crystal & symmetry & system & theory & remark & result \\
\hline
Cd4HgS5 & R3m & at 8 GPa & hybrid DFT (HSE06) & - & theoretical band gap 1.73 eV \\
tetragonal Ru$_{2}$NiPdP$_{2}$ & No. 115 & - & BEEF-vdW & doubtful & density of states within about 0.4 eV of the Fermi level 0.560 states/eV per atom \\
tetragonal Cd$_{4}$Cu & No. 139 & - & BEEF-vdW & - & volume 21.2 Å³/atom \\
CsZnAs & P4/nmm & - & DFT (PBEsol) & - & lowest optical phonon at the zone centre (negative if imaginary) 49.86 cm⁻¹ \\